CaAl2C2 (P-3m1) ((0001)-plane biaxial strain: -2.4%) was studied in r²SCAN, where its energy relative to the unstrained cell equals 18.02 meV/atom and its mean in-plane stress, positive in tension equals -9.597 GPa. Within rVV10, ordered TiS1.25Te0.75 (P3m1) (lattice fixed to that of Sn4S5Te3) is found to have a calculated band gap of 0.0 eV.